[HSE06] Pd7Ge (space group Fm-3m, cubic): ΔH_f = -0.29 eV atom⁻¹
[SG4] Au6Pt5 (space group Immm) (remark: doubtful: it includes the strain energy of another functional's geometry): ΔH_f = 0.17 eV atom⁻¹
[r2SCAN] HgCa3O (space group Pm-3m, cubic): ΔH_f = -1.52 eV atom⁻¹
[PET-OMat-S (machine-learned potential)] InTiSc2 (space group P4/mmm, tetragonal): ΔH_f = -0.19 eV atom⁻¹
[PET-OMAD-S (machine-learned potential)] Pd2Ge3 (space group P63/mmc, hexagonal): ΔH_f = -0.33 eV atom⁻¹
[HSE06] Bi3Hg4Cs (space group P4/mmm, tetragonal) (remark: doubtful: it includes the strain energy of another functional's geometry): ΔH_f = -0.11 eV atom⁻¹
[SevenNet-l3i5 (machine-learned potential)] Cu2AgSbSe4 (space group I-42m, tetragonal): ΔH_f = -0.16 eV atom⁻¹
[r2SCAN] K4Au2PBi (space group Amm2, orthorhombic): ΔH_f = -0.55 eV atom⁻¹
[SCAN+rVV10] Pb6SSeTe4 (space group Cm, monoclinic) (remark: doubtful: it includes the strain energy of another functional's geometry): ΔH_f = -0.43 eV atom⁻¹
[PBEsol] BiCu5O5 (space group C2/m, monoclinic): ΔH_f = -0.43 eV atom⁻¹
[SevenNet-l3i5 (machine-learned potential)] FeNi4Zn3 (space group P4/mmm): ΔH_f = -0.20 eV atom⁻¹
[SevenNet-0 (machine-learned potential)] YAl2Ga6 (space group P6/mmm): ΔH_f = -0.18 eV atom⁻¹